DFT results

formula & symmetry & theory & result \\
\hline
hexagonal Ag$_2$V$_3$PoS$_6$ & P$\bar{6}$2m, No. 189 & DFT-r2SCAN & mean Bader basin volume (Ag) 20.8 Å³; mean Bader basin volume (V) 9.1 Å³; mean Bader basin volume (Po) 30.4 Å³; mean Bader basin volume (S) 20.3 Å³ \\
tetragonal HfNi$_4$As$_2$ & P4$_2$/mnm, No. 136 & DFT-r2SCAN & mean Bader basin volume (Hf) 13.6 Å³; mean Bader basin volume (Ni) 11.2 Å³; mean Bader basin volume (As) 16.3 Å³ \\
triclinic C$_{12}$H$_{10}$N$_{10}$Zn & P$\bar{1}$, No. 2 & r2SCAN+rVV10 & mean Bader basin volume (Zn) 11.5 Å³; mean Bader basin volume (C) 10.2 Å³; mean Bader basin volume (N) 14.4 Å³; mean Bader basin volume (H) 5.7 Å³ \\
cubic CaIn$_5$O$_8$ & F$\bar{4}$3m, No. 216 & DFT-r2SCAN & mean Bader basin volume (Ca) 13.5 Å³; mean Bader basin volume (In) 13.5 Å³; mean Bader basin volume (O) 14.8 Å³ \\
orthorhombic La$_5$YAl$_6$ & Immm, No. 71 & DFT-r2SCAN & mean Bader basin volume (La) 25.3 Å³; mean Bader basin volume (Y) 18.1 Å³; mean Bader basin volume (Al) 29.7 Å³ \\
monoclinic Y$_6$Bi$_2$SbSe$_3$ & C2/m, No. 12 & r2SCAN+rVV10 & mean Bader basin volume (Y) 16.7 Å³; mean Bader basin volume (Bi) 41.6 Å³; mean Bader basin volume (Sb) 40.7 Å³; mean Bader basin volume (Se) 33.4 Å³ \\
cubic AgSe$_2$ & Pa$\bar{3}$, No. 205 & DFT-r2SCAN & mean Bader basin volume (Ag) 18.6 Å³; mean Bader basin volume (Se) 25.3 Å³ \\
rhombohedral Na$_3$Ag$_3$CdCl$_8$ & R$\bar{3}$m, No. 166 & DFT-r2SCAN & mean Bader basin volume (Na) 9.2 Å³; mean Bader basin volume (Ag) 19.8 Å³; mean Bader basin volume (Cd) 15.7 Å³; mean Bader basin volume (Cl) 30.0 Å³ \\